Simulation summary

A substitutional As impurity at the N site paired with a substitutional Li impurity at the Ga site in GaN (gallium(III) nitride) (charge 0, atom: As with 3 Ga at 2.34 to 2.35 Å, 1 Li at 2.39 Å and 3 N at 2.82 to 2.89 Å, part of the defect) was studied in PBEsol ΔSCF on r²SCAN geometries (remark: such values missed their lab check; HSE06 may give another structure; less sure, as charge may have moved towards the hole), where its As 3d core-level binding energy shift relative to substitutional As on the Ga site in charge state +2 equals -4.05 eV.